ωB97M-V/C-PCM//B3LYP-D4 predicts that Si nitride Si-N bond cleavage by HF2⁻ (Si(NH2)3-NH2 cluster, aqueous phase) (with 1 more explicit water and 1 M etchant, adduct-forming associative path) (remark: this method missed its lab check; the change with temperature is unreliable; with so few waters the barrier may be far off; ωB97M-V's Si-N barriers are far below those from measured etch rates) has a log10 of the reaction rate per bond in 1/s from the Eyring equation at 80 °C with 1 M etchant of 1.6. LAK on r2SCAN geometries gives an O atom (bonded to 3 In and 1 Ga; 2.70 Å from the defect) at an O vacancy holding two H (charge +2; as one H on metal and a hydroxyl; the missing O was bonded to 3 In and 1 Ga; nearest metals Ga at 1.8 Å, In at 2.2 Å, In at 2.5 Å, In at 2.8 Å and In at 3.6 Å) in amorphous In-Ga-Zn oxide (In:Ga:Zn = 10:1:1) (remark: such values missed their lab check; a learned potential made the glass; includes a lasting rearrangement of the glass) a nuclear quadrupole coupling constant C_Q of ¹⁷O of -2.61 MHz. HSE06 hybrid DFT gives Si on Hf's site next to interstitial O in HfZrO4 [Pc] (polar orthorhombic phase, Hf and Zr in alternate (001) planes, charge +1, spin 1/2, about C1 symmetry, nucleus: Zr with 7 O at 2.03 to 2.31 Å, 2.91 Å from the atom with the most spin) (remark: this charge is never the stable one; the isotropic part is numerically unsure by about 3 MHz; the isotropic part lacks core polarization) a ⁹¹Zr isotropic hyperfine coupling constant of -2.51 MHz. HSE06 on r2SCAN geometries predicts that a single Co interstitial in amorphous SiO2 containing one OH group for every six Si atoms (q = 0, cell-to-cell mean) (remark: not checked against measurements; the glass is a bond-switching model; a saddle is unconfirmed; a lower path may be missing) has a migration barrier over 10 Å from the lowest-energy site of 2.19 eV. transition-state theory on rev-vdW-DF2//r2SCAN+rVV10 gives the ligand transfer O* + PF5 → O-PF4* + F*, which hands F to a top Si atom (originally bonded to 4 O) on amorphous SiO2 with 1.4 free OH per nm² (1.45 nm² cell) (remark: not checked against measurements; one patch of a glass that a learned potential made; the site is in a strained three-membered ring; the surface is metastable, as it has a lower form) a log10 of the rate of passing over the activation barrier in s⁻¹ per available site, gas reactant at 1 Torr, 150 °C of -0.6, a log10 of the rate of passing over the activation barrier in s⁻¹ per available site, gas reactant at 1 Torr, 250 °C of -0.4, a log10 of the rate of passing over the activation barrier in s⁻¹ per available site, gas reactant at 1 Torr, 350 °C of -0.3, a log10 k (k in s⁻¹) at 150 °C, starting from the adsorbed state of 6.9, a log10 k (k in s⁻¹) at 250 °C, starting from the adsorbed state of 7.9 and a log10 k (k in s⁻¹) at 350 °C, starting from the adsorbed state of 8.6. HSE06 hybrid DFT gives interstitial Pt in cubic BN (remark: a lower state may be missing; the guest may have taken a host atom's site; not converged with the cell's size; spin-orbit coupling matters here, and is left out; less sure for a partly filled d or f shell; the host's gap may be too narrow; this method missed its lab check) a transition level ε(+2/+1) measured from the VBM of 1.75 eV, a transition level ε(+2/+1) measured down from the CBM of 4.04 eV, a transition level ε(+1/0) measured from the VBM of 2.65 eV, a transition level ε(+1/0) measured down from the CBM of 3.14 eV, a transition level ε(0/−1) measured from the VBM of 3.61 eV and a transition level ε(0/−1) measured down from the CBM of 2.18 eV. optB86b-vdW predicts that a bilayer of α-In2Se3-type Ga2S3 (fourfold side up) on α-In2Se3-type Ga2S3 (fourfold side down) sliding from AbBcA BcAaB to AbBcA CaBbC stacking (stacking sequence read from the bottom up, capital letters denote anions) (remark: not checked against measurements; this method probably binds layers somewhat too strongly) has an interlayer binding energy (in AbBcA BcAaB stacking) of 20.56 meV/Å². HSE06+D3(BJ) gives an O vacancy near the interface of amorphous Al2O3 on monolayer WSe2 (site in the amorphous Al2O3 film, 2.1 Å off interface 2, CN = 3 (Al)) (remark: one site in one model) a net spin magnetic moment in charge state +1 of 1 μ_B, a minimum aluminum–aluminum separation across the vacancy in the +1 charge state of 3.12 Å and a maximum Hirshfeld spin moment on a single atom (Al), charge state +1 of 0.37 μ_B. RPBE + defect scattering theory predicts that the Cl-vacancy pair (Cl_i–Va_Ca) in CaSi2 [R-3m] (remark: not checked against measurements) has an average residual resistivity per at.% over crystal directions, dilute limit of 66.4 μΩ cm per at.%. HSE06 on r2SCAN+rVV10 geometries predicts that W substituting for Hf at the 180° domain wall on (100) in ferroelectric orthorhombic (Pca2_1) HfO2 (tetragonal order reversed, polar layers in registry, q = +2 e, defect site (0, 0, 0) referred to the non-polar parent cell, 1 defect / 51 Å² of wall, O-through-cation-plane wall motion) (remark: not checked against measurements; uncorrected for its images' field, which can attract the wall) has a barrier to the wall stepping through the defect in the more favourable direction of 0.202 eV, an energy barrier for the domain wall to step through the defect in the harder direction of 0.287 eV, an overall DW propagation barrier across the defect site (easier direction) of 0.261 eV and an Ea for domain-wall motion past the defect (overall, hard direction) of 0.287 eV. HSE06 hybrid DFT gives a •N≡Al2Ga dangling bond with an added F, near the interface of SiO2 on polar-face Al0.25Ga0.75N (depth 1.0 Å in the Al0.25Ga0.75N, N-polar (000-1) face against SiO2, interface 2) (remark: one site in one model; the passivant doesn't stay bonded at the defect; the defect moves or rebonds away from this site) a net spin magnetic moment in charge state -1 of 1 μ_B, a F–Si bond length, the shortest bond of the F atom, in charge state -1 of 1.842 Å, a partial charge of the fluorine atom from intrinsic atomic orbitals, charge state -1 of -0.51 e and a maximum Hirshfeld spin moment on a single atom (N), charge state -1 of 0.74 μ_B. BEEF-vdW on rev-vdW-DF2 geometries gives an ordered monolayer of the thiol C6H6S (R-SH → RS* + H*, R = phenyl, H* on a surface anion) on unmodified RuO2 (110) surface (remark: not checked against measurements; r2SCAN+rVV10's magnetism here may be an artefact; a small difference, which magnifies errors; at one density or more, without spin, though the layer may be magnetic) a differential reaction energy per molecule from 2.55 to 3.40 molecules/nm² (negative = favorable) of -0.7 eV and a differential reaction energy per molecule from 3.40 to 5.10 molecules/nm² (negative = favorable) of -0.4 eV. ωB97X-D3(BJ) predicts that the gas-phase ligand exchange TaH3Cp2 + AlCl3 → TaH2Cp2Cl + AlHCl2 has a ΔrS(298 K, 1 bar) of 11.5 J/(mol K) and a vibrational zero-point term in ΔrH of -0.8 kJ mol⁻¹. HSE06 hybrid DFT gives the Ti-N pair (Ti_Hf–N_i) in m-HfO2 (spin magnetic moments of 0 and 1 μB in charge states +3 and +2, respectively, metastable in charge state +3) a transition level ε(+3/+2) measured from the VBM of 1.29 eV and a transition level ε(+3/+2) measured down from the CBM of 4.43 eV. ωB97M-V with measured sublimation enthalpies predicts that the reaction Ir(MeCp)(cod)(g) + 51/10 N2H4(g) → Ir(s) + 51/5 HCN(g) + 7 H2(g) + 19/5 CH4(g) (cod: 1,5-cyclooctadiene) (remark: this method missed its lab check) has a ΔH(298 K) of reaction of 5.38 eV. transition-state theory with Eckart tunneling on ωB97M-V//ωB97X-D3(BJ) predicts that the gas-phase abstraction Ti(N(CH3)2)2Cl2 + CH3 → Ti(N(CH3)2)2Cl + CH3Cl (remark: not checked against measurements) has a log10 per-collision reaction probability (HPL, 100 °C) of -16.2, a log10 per-collision reaction probability (HPL, 200 °C) of -13.7, a log10 per-collision reaction probability (HPL, 300 °C) of -12.1 and a log10 per-collision reaction probability (HPL, 400 °C) of -11.0. rev-vdW-DF2//r2SCAN+rVV10 gives NF3/r-SnO2(110) (clean) (coverage 0.78 per nm², reacted: split into NO (with O from the surface, unbound) and 3 × F (on Sn), 3 F-N bonds opened) (remark: not checked against measurements; depends on the slab's thickness; other products may be lower) a reaction energy for chemisorption from the gas, with reaction at the surface (negative = exothermic) of -5.86 eV. DD-PBE0 on HSE06 geometries predicts that W on Al's site in wurtzite AlN [P63mc] (charge +2, spin 1/2, about Cs symmetry, nucleus: W with 4 N at 1.90 to 1.96 Å, part of the defect and with the most spin) has a spin-up minus spin-down electron count in the atom's Voronoi cell of 0.706 electrons. PBEsol ΔSCF on r2SCAN+rVV10 geometries gives a surface O atom (bonded to H and 3 In; 0.8 Å below the adsorbate-free surface's top heavy atom) beside reacted acetic acid (split into C2H3O2 (on In) and H (on O)) on hydroxylated (111) surface of bixbyite-type In2O3 with a bridging OH coverage of 3.4 nm⁻² (θ = 0.56 nm⁻²) (remark: other products may be lower) a binding energy Eb of the oxygen 1s level with respect to the vacuum level of the surface without adsorbates (calibrated to one measured line) of 536.54 eV and an O 1s BE shift from the substrate signal of 2.49 eV. rev-vdW-DF2 with spin-orbit coupling gives a bilayer of HfSSe (S-Hf-Se from the bottom) in AbC AcB stacking (sites lettered from the bottom, anions in capitals) (remark: not checked against measurements) a valence band maximum at the Γ point with respect to the top-surface vacuum level of -5.714 eV, a layer 1 character of the valence-band maximum (bottom layer = 1) of 73 %, a layer 2 character of the valence-band maximum (bottom layer = 1) of 27 %, a vacuum-aligned CBM at M (top-side vacuum reference) of -5.227 eV, a layer-projected weight of the conduction band minimum (CBM) on layer 1 from the bottom of 14 % and a layer-projected weight of the conduction band minimum (CBM) on layer 2 from the bottom of 86 %. TASK on r2SCAN+rVV10 geometries predicts that a shorted metal-ferroelectric-metal structure of Pca2_1 HfO2(001) with Mo(110) as top and bottom electrodes (10 cation monolayers, bcc molybdenum epitaxially strained to the film, atomically sharp interfaces, single domain, P measured from cubic fluorite) (remark: not checked against measurements) has an out-of-plane internal field E_int in the film (positive if parallel to the polarization) of 2.1 MV/cm. r2SCAN meta-GGA gives zinc-doped GaAlAs2 (P-4m2) with [Zn_Al] = 1.4×10²¹ cm⁻³ (12.5% of that sublattice) (atomically ordered alloy, neutral dopants on a regular lattice, r2SCAN cell of the dopant-free crystal, SOC off) (remark: not checked against measurements) a CBM-referenced Gamma-valley energy of the dopant-free host of 0.074 eV, a Γ-valley energy relative to the conduction band edge (doped minus undoped) of -0.017 eV, an energy of the conduction-band valley at fractional position 0.94 along the Γ→M line relative to the conduction-band minimum, undoped host of 0.303 eV and a Δ(E_valley − E_CBM) on doping for the conduction valley at fraction 0.94 from Γ toward M of 0.041 eV. HISS gives a near-interfacial In DB backed by one O and two P in the Al2O3/InP(001) heterostructure (In-terminated substrate) (0.4 Å into the InP from interface 2, the lower cation-terminated (001) face of InP against Al2O3, total charge +1, reaction: In-H → bare In + H in a nearby bond) (remark: one path at one site in one model; the atom ends bonded to another, not bare; the bonds that change differ from those named; the products have a lower arrangement; not checked against measurements) a reverse barrier of 0.80 eV. r2SCAN with a full core hole gives an O atom (neighbours Ga at 1.85 Å (which has 4 O), Ga at 1.88 Å (4 O), Ga at 1.97 Å (4 O); 2.48 Å from the defect) at an O vacancy (charge +2; the missing O was bonded to 4 Ga; nearest metals Ga at 2.1 Å, Ga at 2.3 Å, Ga at 2.4 Å, Ga at 2.7 Å and Ga at 3.1 Å) in amorphous indium gallium oxide with an atomic In:Ga ratio of 1:5 (broadening width 1 eV, energies corrected to reproduce the experimental peak in ZnO) (remark: not checked against measurements; a learned potential made the glass; includes a lasting rearrangement of the glass) an O K-edge absorption intensity at the top of peak 1 of 4 (as a cross section) of 1.11 Mb, an O K-edge absorption cross section at the 2nd of 4 peaks of 1.13 Mb, an O K-edge XAS peak height (absolute cross section, 3rd of 4 peaks) of 0.56 Mb and a cross section at the 4th of 4 maxima in the O K-edge XANES of 0.38 Mb. HSE06 hybrid DFT gives oxygen-vacancy–chlorine complex near the interface of an amorphous HfO2 film on amorphous SiO2 (1.2 Å into the a-HfO2 from interface 1) (remark: one site in one model; this method missed its lab check) an isotropic 177Hf hyperfine splitting constant of the atom bearing the most spin density, in the 0 charge state of 233.2 MHz. HSE06 hybrid DFT predicts that Si-site Ag in 4H-SiC [P63mc] (4H polytype, charge -1, spin 1, on the hexagonal site of Si, about C3v symmetry, nucleus: C with 4 Si at 1.87 to 1.89 Å, 2.91 Å from the atom with the most spin, mean of 6 alike) has an isotropic ¹³C hyperfine coupling constant of 7.25 MHz, a ¹³C anisotropic hyperfine parameter b (A∥ = a + 2b) of 2.19 MHz, a spin-up minus spin-down electron count in the atom's Voronoi cell of 0.038 electrons, a s-projected spin magnetization within the atom's PAW sphere of 0.003 electrons and a PAW-sphere p spin population of the atom of 0.023 electrons. rev-vdW-DF2 predicts that an ordered monolayer of the amine C12H27N (R-NH2 → RNH2*, R = dodecyl) on bare Pd(111) surface (5.09 molecules/nm², 1 per cell) (remark: r2SCAN+rVV10's magnetism here may be an artefact) has a number of gauche defects in the tails of 0 per cell, a mean count of surface attachment bonds of 1 per molecule and an adsorbate–surface N–Pd bond length of 2.20 Å. HSE06 hybrid DFT predicts that near-interface N_O in an a-SiO2/a-InGaZnO4 stack (site with 1 Ga and 2 In neighbors in amorphous InGaZnO4, 1.3 Å away from interface 1) (remark: one site in one model; a metastable level; the glass itself may hold the carrier; includes a wider rearrangement of the stack; not converged with the cell's size; this method missed its lab check; includes rebonding) has a Franck–Condon (vertical) transition level from charge +1 to +2, above Ev of a-InGaZnO4 of -0.13 eV, an E(q = +2, geometry of q = +1) − E(q = +2, relaxed geometry) of 2.08 eV and a ΔQ between the relaxed geometries of charge states +2 and +1 of 30.0 amu^½ Å. DFT (PBEsol) predicts that Sn substituting for Al at the Σ5 (310)[001] symmetric tilt grain boundary in θ-CuAl2 (1.1 solutes per nm² of boundary) (remark: not checked against measurements; may include another fault beside the boundary) has a lowest segregation energy relative to the same kind of site in bulk CuAl2 (negative if bound) of -0.25 eV. optB88-vdW//rev-vdW-DF2 gives the surface step N2H4* + O* → NH2NH* + OH* on an Ru(10-15) slab carrying 8.9 preadsorbed O atoms per nm² (A = 1.35 nm²) (remark: not checked against measurements; the layer rearranges into a higher form than its reference, and a lower one may exist; the search may have missed a lower arrangement of the layer) a reaction energy E_rxn, non-interacting separate adsorbates of 0.00 eV. RPBE on r2SCAN geometries gives the recoil ejection of Cl from the surface of initially clean Al(111) surface with Cl at a coverage of 3.6 × 10¹⁴ cm⁻² (outermost Cl atom with 1 Cl-Al bond to the surface, recoil along the outward surface normal, 0.83 nm² cell, 0 K) (remark: the same calculation in r2SCAN missed its lab check on differences between elements' cohesive energies) a vertical dissociation energy for removing a neutral chlorine atom at fixed geometry of 4.19 eV. harmonic transition-state theory on r2SCAN+rVV10//rev-vdW-DF2 gives the reaction Al(CH3)2Cl* → Al(CH3)2* + Cl* on Al-terminated Al3Ta(110) precovered with 8.6 C per nm² (1.4 nm² cell) (remark: the same calculation in rev-vdW-DF2 missed its lab check on clean surfaces' barriers; the surface itself rearranges; the layer rearranges into a higher form than its reference, and a lower one may exist; the layer rearranges into a lower form than its reference; the layer has a lower arrangement that the search missed; may include a further rebuilding of the surface; further bonds break past the saddle) a log10 of the reverse reaction rate per site in s⁻¹ at unit coverages and 300 °C of 3.3.